Simulation summary

amorphous La50Al40Hf10 oxynitride with 31% N by r2SCAN+rVV10 (remark: a learned potential made the glass; this method failed its lab check; its conductivities tend to be low) -> harmonic (Allen-Feldman) thermal conductivity at 600 K 0.855 W/(m K)
amorphous B61Si28Zr11 oxide by r2SCAN+rVV10 (remark: a learned potential made the glass; this method failed its lab check; its conductivities tend to be low) -> harmonic (Allen-Feldman) thermal conductivity at 600 K 0.751 W/(m K)
non-crystalline Ge50Si11Sb9S30 by r2SCAN+rVV10 (remark: a learned potential made the glass; this method failed its lab check; its conductivities tend to be low) -> harmonic (Allen-Feldman) thermal conductivity at 100 K 0.199 W/(m K), harmonic (Allen-Feldman) thermal conductivity at 150 K 0.220 W/(m K), harmonic (Allen-Feldman) thermal conductivity at 200 K 0.230 W/(m K), harmonic (Allen-Feldman) thermal conductivity at 250 K 0.234 W/(m K), harmonic (Allen-Feldman) thermal conductivity at 400 K 0.240 W/(m K), harmonic (Allen-Feldman) thermal conductivity at 500 K 0.242 W/(m K)
non-crystalline Al0.54Hf0.46O0.794N0.624 by r2SCAN+rVV10 (remark: a learned potential made the glass; this method failed its lab check; its conductivities tend to be low) -> harmonic (Allen-Feldman) thermal conductivity at 600 K 1.04 W/(m K)
non-crystalline Ge22Si24Te6S48 by r2SCAN+rVV10 (remark: a learned potential made the glass; this method failed its lab check; its conductivities tend to be low) -> harmonic (Allen-Feldman) thermal conductivity at 600 K 0.216 W/(m K)
amorphous C90H10 at 2.588 g/cm³ by r2SCAN+rVV10 (remark: a learned potential made the glass; this method failed its lab check; its conductivities tend to be low) -> harmonic (Allen-Feldman) thermal conductivity at 600 K 2.90 W/(m K)
non-crystalline Al0.55Si0.45O1.574N0.1 by r2SCAN+rVV10 (remark: a learned potential made the glass; this method failed its lab check; its conductivities tend to be low) -> harmonic (Allen-Feldman) thermal conductivity at 100 K 0.478 W/(m K), harmonic (Allen-Feldman) thermal conductivity at 150 K 0.709 W/(m K), harmonic (Allen-Feldman) thermal conductivity at 200 K 0.879 W/(m K), harmonic (Allen-Feldman) thermal conductivity at 250 K 1.00 W/(m K), harmonic (Allen-Feldman) thermal conductivity at 400 K 1.22 W/(m K), harmonic (Allen-Feldman) thermal conductivity at 500 K 1.29 W/(m K)
non-crystalline Ge24Se60S16 by r2SCAN+rVV10 (remark: a learned potential made the glass; this method failed its lab check; its conductivities tend to be low) -> harmonic (Allen-Feldman) thermal conductivity at 100 K 0.118 W/(m K), harmonic (Allen-Feldman) thermal conductivity at 150 K 0.126 W/(m K), harmonic (Allen-Feldman) thermal conductivity at 200 K 0.129 W/(m K), harmonic (Allen-Feldman) thermal conductivity at 250 K 0.131 W/(m K), harmonic (Allen-Feldman) thermal conductivity at 400 K 0.133 W/(m K), harmonic (Allen-Feldman) thermal conductivity at 500 K 0.134 W/(m K)
non-crystalline (ZnO)0.4(SnO2)0.39(MgO)0.21 by r2SCAN+rVV10 (remark: a learned potential made the glass; this method failed its lab check; its conductivities tend to be low) -> harmonic (Allen-Feldman) thermal conductivity at 600 K 0.944 W/(m K)
amorphous Ge31Sb16Se53 by r2SCAN+rVV10 (remark: a learned potential made the glass; this method failed its lab check; its conductivities tend to be low) -> harmonic (Allen-Feldman) thermal conductivity at 100 K 0.163 W/(m K), harmonic (Allen-Feldman) thermal conductivity at 150 K 0.174 W/(m K), harmonic (Allen-Feldman) thermal conductivity at 200 K 0.178 W/(m K), harmonic (Allen-Feldman) thermal conductivity at 250 K 0.180 W/(m K), harmonic (Allen-Feldman) thermal conductivity at 400 K 0.183 W/(m K), harmonic (Allen-Feldman) thermal conductivity at 500 K 0.183 W/(m K)
non-crystalline (HfO2)0.71(La2O3)0.232(Ta2O5)0.058 by r2SCAN+rVV10 (remark: a learned potential made the glass; this method failed its lab check; its conductivities tend to be low) -> harmonic (Allen-Feldman) thermal conductivity at 600 K 0.870 W/(m K)
amorphous Si65Al35 oxynitride with 53% N by r2SCAN+rVV10 (remark: a learned potential made the glass; this method failed its lab check; its conductivities tend to be low) -> harmonic (Allen-Feldman) thermal conductivity at 600 K 1.55 W/(m K)
non-crystalline C80H20 (mass density 2.310 g cm⁻³) by r2SCAN+rVV10 (remark: a learned potential made the glass; this method failed its lab check; its conductivities tend to be low) -> harmonic (Allen-Feldman) thermal conductivity at 100 K 0.404 W/(m K), harmonic (Allen-Feldman) thermal conductivity at 150 K 0.722 W/(m K), harmonic (Allen-Feldman) thermal conductivity at 200 K 1.03 W/(m K), harmonic (Allen-Feldman) thermal conductivity at 250 K 1.31 W/(m K), harmonic (Allen-Feldman) thermal conductivity at 400 K 1.90 W/(m K), harmonic (Allen-Feldman) thermal conductivity at 500 K 2.14 W/(m K)
non-crystalline Si70C13N5H12 (at.%, mass density 2.350 g cm⁻³) by r2SCAN+rVV10 (remark: a learned potential made the glass; this method failed its lab check; its conductivities tend to be low) -> harmonic (Allen-Feldman) thermal conductivity at 600 K 0.764 W/(m K)
amorphous La53Si30Ta17 oxide by r2SCAN+rVV10 (remark: a learned potential made the glass; this method failed its lab check; its conductivities tend to be low) -> harmonic (Allen-Feldman) thermal conductivity at 600 K 0.699 W/(m K)
non-crystalline (HfO2)0.93(ZrO2)0.07 by r2SCAN+rVV10 (remark: a learned potential made the glass; this method failed its lab check; its conductivities tend to be low) -> harmonic (Allen-Feldman) thermal conductivity at 100 K 0.421 W/(m K), harmonic (Allen-Feldman) thermal conductivity at 150 K 0.586 W/(m K), harmonic (Allen-Feldman) thermal conductivity at 200 K 0.713 W/(m K), harmonic (Allen-Feldman) thermal conductivity at 250 K 0.807 W/(m K), harmonic (Allen-Feldman) thermal conductivity at 400 K 0.960 W/(m K), harmonic (Allen-Feldman) thermal conductivity at 500 K 1.01 W/(m K)